Simulation summary

| compound | symmetry | method | remark | formation energy referenced to the P3m1 phases of GaAlN₂ and GaAlAs₂ [meV atom⁻¹] |
|---|---|---|---|---|
| GaAlAsN | #8 | revPBE+D3(BJ) | doubtful: it includes the strain energy of another functional's geometry | 144.8 |